Computed values

| Formula | System | Method | Remark | Result |
|---|---|---|---|---|
| N vacancy near the interface of SiO2 on Si3N4 (model 2) | at a depth of 4.9 Å in amorphous Si3N4 from interface 2, 3-fold coordinated by Si | TASK | one site in one model; not converged with the cell's size; the same calculation in HSE06 missed its lab check | (-1/-3) charge transition level above the VBM of amorphous Si3N4 3.35 eV |
| N-vacancy defect near the interface of an amorphous Al2O3 film on amorphous Si3N4 | at a depth of 4.1 Å in amorphous Si3N4 from interface 2, 2-fold coordinated by Si | HSE06 | one site in one model; this method missed its lab check | (+1/0) charge transition level above the VBM of amorphous Si3N4 2.93 eV; thermodynamic transition level (+1/0), energy below the conduction band minimum of amorphous Si3N4 1.52 eV; (+1/0) charge transition level above the VBM of amorphous Al2O3 5.05 eV; thermodynamic transition level (+1/0), energy below the conduction band minimum of amorphous Al2O3 0.38 eV; (0/-1) charge transition level above the VBM of amorphous Si3N4 2.98 eV; thermodynamic transition level (0/-1), energy below the conduction band minimum of amorphous Si3N4 1.46 eV |
| near-interfacial nitrogen vacancy in the Si3N4/GaN(1-100) system | 4.4 Å from interface 2 on the GaN side, site with 4 Ga neighbors | HSE06 | one site in one model; this method missed its lab check | (0/-1) charge transition level above the VBM of amorphous Si3N4 2.11 eV; thermodynamic transition level (0/-1), energy below the conduction band minimum of amorphous Si3N4 2.33 eV |
| an Al vacancy near the interface of Si3N4 on the polar faces of Al0.25Ga0.75N | 5.8 Å into the Al0.25Ga0.75N from interface 1, the metal face, (0001), of Al0.25Ga0.75N against Si3N4, at a site bonded to 4 N | HSE06 | one site in one model; this method missed its lab check | (-1/-2) charge transition level above the VBM of amorphous Si3N4 1.05 eV; thermodynamic transition level (-1/-2), energy below the conduction band minimum of amorphous Si3N4 3.39 eV; energy of the -2/-3 transition level relative to the valence-band edge of Al0.25Ga0.75N 2.33 eV; conduction band minimum of Al0.25Ga0.75N minus the (-2/-3) charge transition level 1.39 eV; (-2/-3) charge transition level above the VBM of amorphous Si3N4 1.51 eV; thermodynamic transition level (-2/-3), energy below the conduction band minimum of amorphous Si3N4 2.94 eV |